formula & symmetry & system & method & remark & result \\
\hline
Ti2InN & P63/mmc & - & r²SCAN+rVV10 & - & electronic DOS in a window of about ±0.2 eV centered on the Fermi energy 0.522 states/eV per atom \\
rocksalt NaF & - & under biaxial strain of -3% in the (111) plane & GGA-PBEsol & doubtful & lowest zone-centre optic mode frequency (negative when imaginary) 267.4 cm⁻¹ \\